Computed values

Crystal  Symmetry  Case  Method  Remark  Result  expt.
Mg₅NiIn  P4/mmm  -  DFT-r2SCAN  -  bulk modulus 53 GPa  -
NaCdI₃  R-3  -  PBEsol+D3(BJ)  doubtful  hole mass (harmonic mean over directions) 1.057 m_e  -
V₇Cr  I4/mmm  -  DFT-PBEsol  -  lowest optical phonon at the zone centre (negative if imaginary) 152.8 cm⁻¹  -
Zn₂Hg₂SeTe₃  Cm  -  HLE16  -  mean electron mass 0.06 m_e  -
Ni₄Cu₃  I4/mmm  -0.75% (001) biaxial strain  DFT-r2SCAN  -  volume 11 Å³/atom  -
chalcopyrite ZnSnAs₂  -  +0.75% (001) biaxial strain  HSEsol  -  calculated smallest direct gap 0.507 eV  unstrained ZnSnAs2 (I-42d): band gap 0.73 eV
Y₂Ru₆Al₃B  P-6m2  -  DFT-PBEsol  -  calculated band gap 0.0 eV  -
NiTeBr  C2/m  -  HSE06+D3(BJ)  -  calculated band gap 0.0 eV  -
BaHfAs2O8  P-3m1  -  SCAN  -  calculated smallest direct gap 4.555 eV  -
Ir2BiAsS2  P21  -  DFT-HSE06  -  calculated band gap 1.7 eV  -
ordered Sn₀.₅Si₂.₅N₄  Pm  -  GW (G₀W₀@r2SCAN)  -  calculated smallest direct gap 5.287 eV; median energy of the optical transitions 11.64 eV  -
FeCuSb2O6  R3  on the lattice of FeCuBi2O6  DFT-PBEsol  -  mean distance to the nearest neighbour 2.013 Å; mean distance from the Sb site to its 6 nearest neighbours 2.154 Å  -